Simulation summary

Compound & Space group & Method & Magnetic moment per atom [μB/atom] \\
\hline
tetragonal cobalt thorium selenide CoTh$_{5}$Se$_{4}$ & I4/m, No. 87 & r2SCAN meta-GGA & 0.04 \\